First-principles data

According to AM05, Pb substituting for Sr in KSrVO4 (space group Pnma) (1 in 4) (remark: doubtful: it includes the strain energy of another functional's geometry) has a ΔE_sub of 4.5 eV.